{"compound": "CH3CH2O on Rh(111) with 9.9 preadsorbed F atoms per nm²", "system": "in-plane cell area 1.01 nm²", "method": "rev-vdW-DF2", "shortest interfacial O–Rh bond, adsorbate O to surface Rh [Å]": 2.06, "intra-adsorbate C–H bond length [Å]": 1.10, "C–C bond length in the adsorbate [Å]": 1.51, "intra-adsorbate C–O bond length [Å]": 1.49}